crystal	space group	theory	remark	result
monoclinic WSnFeO₆	C2/c, monoclinic	r2SCAN+U	-	electron density-of-states effective mass 2.7 m0; effective density of states at the conduction band edge at 300 K 1.1e+20 cm^-3; energy distance to the next-lowest conduction band with the same spin orientation 0.05 eV; effective mass of holes 22 m0; m*_DOS,h 22 m0; effective density of states in the valence band at 300 K 2.6e+21 cm^-3
triclinic C₁₀H₇Br₅O	P1̄, triclinic	r2SCAN+rVV10	-	4p-projected electron count per Br site in the occupied bands 5.0; band center ε_4p − E_VBM of occupied Br states -2.10 eV
monoclinic Zn₃Ir₂Ca₄	C2/m, monoclinic	r2SCAN meta-GGA	-	L* 76; CIELAB a* (+ red, − green) 0.00; color parameter b* 7; C*ab 7
triclinic C₁₈H₂₆N₂O₂₀Yb₂	P1̄, triclinic	r2SCAN+rVV10	-	single-crystal elastic constant C11 56.6 GPa; single-crystal elastic constant C12 13.9 GPa; single-crystal elastic constant C13 21.2 GPa; single-crystal elastic constant C22 20.5 GPa; single-crystal elastic constant C23 13.3 GPa; single-crystal elastic constant C33 36.3 GPa
monoclinic Bi₂In₈Ag	C2/m, monoclinic	r2SCAN meta-GGA	-	optical reflectivity R at 450 nm 80 %; optical reflectivity R at 550 nm 80 %; optical reflectivity R at 633 nm 80 %; optical reflectivity R at 650 nm 80 %
tetragonal Ag₂Mg₉La	I4₁/amd, tetragonal	r2SCAN meta-GGA	-	product of resistivity and electron mean free path along the least favourable axis 31.2 ×10⁻¹⁶ Ω m²
orthorhombic AuCs₂PS₄	Pbcm, orthorhombic	r2SCAN+rVV10	-	average QTAIM charge of Cs 0.83 e; average QTAIM charge of Au 0.07 e; average QTAIM charge of P 1.59 e; average QTAIM charge of S -0.83 e
cubic Mn₂₃Dy₆	Fm3̄m, cubic	r2SCAN meta-GGA	4f moments left out	fractional change in magnetic moment per fractional change in volume 0.61; bulk modulus −V(∂P/∂V) 68.1 GPa
tetragonal SnPd₂BaS₄	I4̄2m, tetragonal	r2SCAN meta-GGA	-	5p-projected electron count per Sn site in the occupied bands 2.0; 3p-projected electron count per S site in the occupied bands 4.7; normalized first moment of the occupied S 3p projected density of states about EF -3.98 eV
YbIrGe	Pnma	r2SCAN meta-GGA	-	optical reflectivity R at 450 nm 42 %; optical reflectivity R at 550 nm 43 %; optical reflectivity R at 633 nm 48 %; optical reflectivity R at 650 nm 48 %
triclinic ZnCo(HPO₃)₂·5H₂O	P1̄, triclinic	r2SCAN+U	-	fractional change in magnetic moment per fractional change in volume -0.01; bulk modulus −V(∂P/∂V) 26.3 GPa
Ba2SrPoO6	R-3	r2SCAN meta-GGA	-	m* of holes parallel to the (001) plane 3.7 m0; hole effective mass along c 3.2 m0